Br2CGdY in P3m1, trigonal by r2SCAN + spin-orbit coupling => spin contribution to the magnetization 0.68 T
Cu2Ga2Hf in P4/nmm, tetragonal by DFT (r2SCAN) => ratio of absorption cross-section to particle volume for a small sphere suspended in water at wavelengths of 400 to 700 nm 15 μm²/μm³, ratio of absorption cross-section to particle volume for a small sphere suspended in water at wavelengths of 700 to 1350 nm 6.7 μm²/μm³
orthorhombic FeLuO3 in Pnma, orthorhombic by r2SCAN+U => occupation n_2p per O atom 5.1, centre of gravity of the occupied O 2p states with respect to the top of the valence band -2.55 eV
C5HBrClN3S in P2_1/c, monoclinic by DFT (r2SCAN) => r2SCAN band gap without spin-orbit coupling 2.13 eV
HfNiPTa in P2_1/m, monoclinic by DFT (r2SCAN) => heat of formation -0.89 eV atom⁻¹
β-sodium manganese(III) oxide by r2SCAN+U shifted to the HSE06 gap => n(0) 1.97, ion-clamped dielectric constant 3.88, refractive index at 589 nm 2.02, Δn (long-wavelength limit) 0.320, birefringence at a wavelength of 589 nm 0.354, V_d 24
CuLa2NiZn4 in Amm2, orthorhombic by DFT (r2SCAN) => ε_2^inter(0.5 eV) 63, ε_2^inter(0.75 eV) 47, ε_2^inter(1 eV) 34, ε_2^inter(1.25 eV) 28, ε_2^inter(1.5 eV) 24, ε_2^inter(2 eV) 28
F13Nb2 in P-1, triclinic by r2SCAN+rVV10 => occupation n_4d per Nb atom 2.2, centre of gravity of the occupied Nb 4d states with respect to the top of the valence band -3.96 eV, occupation n_2p per F atom 5.3, centre of gravity of the occupied F 2p states with respect to the top of the valence band -2.51 eV
CH6N6O5 in P-1, triclinic by r2SCAN+rVV10 => linear pressure coefficient of E_g 11.3 meV/GPa, theoretical band-gap deformation potential dE_g/d ln V -0.31 eV, theoretical dE_g^dir/d ln V -0.40 eV, bulk modulus under hydrostatic loading 27.5 GPa
Tl2UPuBr8 in P2/m by r2SCAN+U => [10−1]-direction electron mass 15 m_e, m_e*[010] 21 m_e
Br6RbSrTm in P-31c, trigonal by hybrid DFT (HSE06) (remark: 4f levels left out) => theoretical band gap 5.98 eV
Nb6RhTi in Cmmm, orthorhombic by DFT (r2SCAN) => μ_Ti 0.36 Bohr magnetons
Cl5PdRa in Immm, orthorhombic by r2SCAN+rVV10 shifted to the HSE06 gap => real part of the refractive index for E ∥ a at 589 nm 0.60, b-axis refractive index at 589 nm 2.28, refractive index along the c axis at 589 nm 2.16
CaRhGa2 in Cmcm by DFT (r2SCAN) => mean Bader effective charge Q_B of Ca 1.38 e, mean Bader effective charge Q_B of Rh -1.25 e, mean Bader effective charge Q_B of Ga -0.07 e
C10H22O4SeSn2 in P-1 by hybrid DFT (HSE06) => theoretical direct band gap 4.99 eV, theoretical energy gap including spin-orbit interaction 4.99 eV, theoretical lowest direct energy gap with spin–orbit effects 4.99 eV
Sr2Pt6SbAs in Pmmn by DFT (r2SCAN) => theoretical energy gap including spin-orbit interaction 0.00 eV